At the optB88-vdW//r2SCAN+rVV10 level, the reaction Ru(acac)3 → C15H20O6Ru* + H* (by C-H scission; Ru(acac)3 = tris(acetylacetonato)ruthenium) at a full inhibitor layer of aniline (bound by aniline → C6H6N* + ½ H2; 1.9 per nm²) on Ru(0001) (clean surface) (1.57 nm² cell) (remark: not checked against measurements; the top may be a constrained point on the way into the layer) shows an energy of the transition state with respect to the separated reactants of -0.79 eV and an inhibitor-induced shift in transition-state energy (inhibited minus uninhibited surface, each at its best site) of 1.93 eV.
At the transition-state theory on HSE06-D3(BJ)//r2SCAN+rVV10 level, the reaction C2H6ClSi* + H2 → C2H7ClSi + H* at a full inhibitor layer of dichlorodimethylsilane (bound by SiMe2Cl2 + H* → SiC2H6Cl* + HCl; 2.8 per nm²) on a-SiO2 with a surface OH coverage of 4.1 per nm² (1.45 nm² cell, gas at 10 Pa) (remark: r2SCAN+rVV10 missed its lab check on layers' densities and losses; one patch of a glass that a learned potential made; the loss may only thin the layer; the slab has a lower form) shows a lg(r_net / s⁻¹) per site, competing pathways excluded, T = 150 °C of -27.8, a lg(r_net / s⁻¹) per site, competing pathways excluded, T = 250 °C of -22.0, a lg(r_net / s⁻¹) per site, competing pathways excluded, T = 350 °C of -18.1 and a lg(r_net / s⁻¹) per site, competing pathways excluded, T = 450 °C of -15.3.
According to r2SCAN+rVV10, the reaction Si(NCO)4 → Si(NCO)3* + NCO* at a full inhibitor layer of aniline (bound by aniline → C6H6N* + ½ H2; 5.4 per nm²), less one molecule per cell, on Cu(111) (clean surface) (1.48 nm² cell) (remark: not checked against measurements; a higher saddle may lie on the way; a surface atom is drawn up, over an unknown barrier; an unconfirmed saddle) has an energy of the transition state with respect to the separated reactants of 2.31 eV, an activation barrier relative to the adsorbed state of 2.78 eV and an inhibitor-induced shift in transition-state energy (inhibited minus uninhibited surface, each at its best site) of 2.03 eV.
At the transition-state theory on r2SCAN+rVV10 level, the reaction Mo(cht)(CO)3 → C10H7MoO3* + H* (by C-H scission, on the surface's metal atoms; Mo(cht)(CO)3 = tricarbonyl(cycloheptatriene)molybdenum) at a full inhibitor layer of 3-hexyne (bound by hexyne → C6H9* + ½ H2; 2.8 per nm²), less one molecule per cell, on bare TiN(100) (1.78 nm² cell, gas at 10 Pa) (remark: not checked against measurements; from a constrained structure, not a true saddle; other bonds change too; with estimated vibrations) shows a log10 k_r (reverse reaction, k_r in s⁻¹) at 250 °C of 8.8 and a log10 of the reaction probability per impingement at T = 250 °C of -9.3.
At the r2SCAN+rVV10 level, the reaction Hf(MeCp)2Me2 → C14H19Hf* + H* (by C-H scission; Hf(MeCp)2Me2 = dimethylbis(methylcyclopentadienyl)hafnium) at a full inhibitor layer of acetic acid (bound by AcOH → C2H3O2* + ½ H2; 7.4 per nm²), less one molecule per cell, on bare W(110) (1.48 nm² cell) shows an interatomic distance between the reacting carbon and hydrogen atoms at the transition state of 1.85 Å, an interatomic distance between the reacting hydrogen and tungsten atoms at the transition state of 2.01 Å and an interatomic distance between the reacting carbon and tungsten atoms at the transition state of 3.63 Å.
At the transition-state theory on r2SCAN+rVV10 level, the reaction O-H* + GaMe3 → O-GaMe2* + CH4 (GaMe3 = trimethylgallium) at a full inhibitor layer of butanethiol (bound by BuSH + OH* → C4H9S* + H2O; 3.3 per nm²), less one molecule per cell, on a-HfO2 with a surface OH coverage of 6.7 per nm² (1.19 nm² cell, gas at 10 Pa) (remark: not checked against measurements; one patch of a glass that a learned potential made; with estimated vibrations) shows a lg(r_net / s⁻¹) per site, competing pathways excluded, T = 150 °C of -0.4, a lg(r_net / s⁻¹) per site, competing pathways excluded, T = 250 °C of -0.7 and a lg(r_net / s⁻¹) per site, competing pathways excluded, T = 350 °C of -0.9.
According to transition-state theory on ωB97M-V//r2SCAN+rVV10, the reaction Si(NCO)4 → SiC4N4O4* (in which the surface's Si-N bond parts) on a-Si3N4 with 4.3 NH2/nm² and 4.3 NH/nm² (1.16 nm² cell, gas at 10 Pa) (remark: r2SCAN+rVV10 missed its lab check on sticking probabilities; its edge-sharing tetrahedra may be unusually reactive; one patch of a glass that a learned potential made; the adsorbed and transition states count from slightly different forms of the surface; the product can fall back, so it assumes a further step that takes 1 s; the reference surface relaxed to a lower form; the slab has a lower form; the surface rearranged as it relaxed; with estimated vibrations) has a lg(r_net / s⁻¹) per site, competing pathways excluded, T = 150 °C of -2.8, a lg(r_net / s⁻¹) per site, competing pathways excluded, T = 250 °C of -3.1, a lg(r_net / s⁻¹) per site, competing pathways excluded, T = 350 °C of -3.3 and a lg(r_net / s⁻¹) per site, competing pathways excluded, T = 450 °C of -3.7.
According to transition-state theory on r2SCAN+rVV10, the reaction Ru(tmm)(CO)3 → Ru(tmm)(CO)2* + CO* (Ru(tmm)(CO)3 = tricarbonyl(trimethylenemethane)ruthenium) at a full inhibitor layer of butylphosphonic acid (bound by BuPO3H2 → PC4H10O3* + ½ H2; 4.8 per nm²) on bare Pt(111) (1.67 nm² cell, gas at 10 Pa) (remark: not checked against measurements; from a constrained structure, not a true saddle; the inhibitors move aside, over an unknown barrier; with estimated vibrations) has a log₁₀ of the Arrhenius prefactor for the surface reaction starting from the adsorbed state, in s⁻¹, at 250 °C of 11.8 and a base-10 logarithm of the unimolecular rate constant from the adsorbed state in s⁻¹ at 250 °C of -14.3.
According to transition-state theory on ωB97M-V//r2SCAN+rVV10, the reaction Si-H* + Ge2H6 → Si-GeH3* + GeH4 on H/Si(110) (1 H on each first-layer Si) (1.25 nm² cell, gas at 10 Pa) (remark: r2SCAN+rVV10 missed its lab check on sticking probabilities; a lower path may exist; with estimated vibrations) has an Arrhenius activation energy at 250 °C, relative to the adsorbed state of 2.78 eV, a base-10 logarithm of the unimolecular rate constant from the adsorbed state in s⁻¹ at 250 °C of -14.7 and a log10 of the reaction probability per impingement at T = 250 °C of -28.0.